DFT results

ordered Mg0.5Hg0.5SiP2(110) slab in #82, against: GaP by band alignment (HSE06, as a correction to r²SCAN+rVV10) (remark: from the mean of two faces 0.4 eV apart) => barrier for electrons from GaP by HSE06 -0.23 eV, barrier for holes from GaP by HSE06 0.16 eV, limiting barrier from GaP by HSE06 -0.23 eV